Calculated properties

Q: What does r2SCAN molecular dynamics give for the recoil ejection of H from the surface of Si(110) with an on-top H monolayer (one per top Si) plus an additional 2.4 HCl per nm² (4.033 eV H recoil perpendicular to and away from the surface, outermost site, 1 H–Si surface bond, cell area 1.25 nm², 0 K, one run)?
A: The outward normal displacement of H at t = 2.03 fs is 0.53 Å, the outward normal displacement of H at t = 4.58 fs is 1.05 Å, the outward normal displacement of H at t = 8.29 fs is 1.55 Å and the outward normal displacement of H at t = 13.4 fs is 2.02 Å.